bare W(110), N atom (bonded to 3 C, and to W of the surface) of intact adsorbed NEt3, coverage 0.88 per nm²; r²SCAN on r²SCAN+rVV10 geometries; ground-state Bader charge of N -1.07 e; net Bader charge of the core-ionized nitrogen atom, core-hole charge included -1.11 e; Bader electron gain ΔN of the adsorbate in response to core ionization (overestimates the transferred charge) 0.40